lanthanum platinum arsenide LaPt₂As₂ (I4/mmm) by PBEsol (remark: without LO-TO splitting) -> maximum zone-center phonon frequency (no LO-TO splitting) 217 1/cm
La₃Y₂Si₂O₁₂ (C2/m) by BEEF-vdW (remark: doubtful: it includes the strain energy of another functional's geometry) -> mixing enthalpy with respect to C2/m Y₅Si₂O₁₂ and C2/m La₅Si₂O₁₂ 0.250 meV atom⁻¹